First-principles data

Task: estimate the mBEEF result for neutral interstitial carbon (C$_{\mathrm{i}}$) in Fe$_{4}$LaO$_{12}$Sr$_{3}$ (space group Im$\bar{3}$m, no. 229) (cell size N$_{atoms}$ = 40).
Answer: average DOS within approximately ±0.4 eV of the Fermi level 0.194 states/eV per atom, spin polarization near the Fermi level -37.01 % and maximum site-projected spin moment 3.942 μB

Q: What does HSE give for Hg$_{2}$I$_{4}$Rb$_{2}$Sn (space group I4/mmm, no. 139)?
A: The volume per atom is 42.0 Å³ per atom.

Q: What does r2SCAN+SOC give for a GeSi$_{3}$VW(110) slab (space group P4mm, no. 99) (9.0 Å thick layer) (remark: doubtful: it includes the strain energy of another functional's geometry)?
A: The γ$_{surf}$ is 2.15 J m-2.

Q: What does r²SCAN give for Ga2Al2BAs5 (space group R3m)?
A: The harmonic average of the effective mass of holes over crystal directions is 0.150 mₑ.